Q: What does r²SCAN+rVV10 give for CoNb4Te4 [Pbam, orthorhombic]?
A: The bulk modulus is 28 GPa.

Task: estimate the r²SCAN result for HfRh6Al5 [Cmmm].
Answer: bulk modulus 208 GPa

Q: What does r²SCAN give for Y4TiN5 [I4/mmm, tetragonal]?
A: The bulk modulus is 176 GPa.

Task: estimate the r²SCAN+U result for Rb2Zn2Mo3O12 [P21/c].
Answer: bulk modulus 40 GPa

Q: What does r²SCAN+rVV10 give for Cu2ZnGeTe3S [Cm]?
A: The bulk modulus is 63 GPa.

Task: estimate the PBEsol result for Ca3TlN [Pm-3m, cubic].
Answer: bulk modulus 53 GPa

Q: What does r²SCAN give for W31Ag [Fm-3m]?
A: The bulk modulus is 313 GPa.

Task: estimate the r²SCAN result for ZnNi2O3(O2) [C2/m].
Answer: bulk modulus 97 GPa